| formula | space group | theory | result |
|---|---|---|---|
| monoclinic LiSr<sub>2</sub>MgSn<sub>2</sub> | P2<sub>1</sub>/c | DFT-r2SCAN | calculated bandgap energy 0.00 eV |
| DyPt4In4(10-10) slab | P6_3/mmc | DFT-r2SCAN | surface energy σ 1.20 J/m^2 |
| InAlN2 | Pmc21 | DFT-r2SCAN | volumetric mass density 5.52 g cm⁻³; energy relative to the most stable decomposition products 39 meV atom⁻¹; E<sub>coh</sub> per atom 4.72 eV/atom |
| (21-31)-oriented hexagonal Zr<sub>3</sub>O surface | P6<sub>3</sub>22 | DFT-r2SCAN | surface energy σ 1.92 J/m^2 |